Within DFT-PBE, a PdNi2(101) slab (I4/mmm, tetragonal) (10.3 Å film) is found to have a specific surface energy of 1.8 J/m^2.

Within MACE-MPA-0 (machine-learned potential), a bismuth selenoiodide(010) slab (Pnma, orthorhombic) (8.4 Å film) is found to have a specific surface energy of 0.2 J/m^2.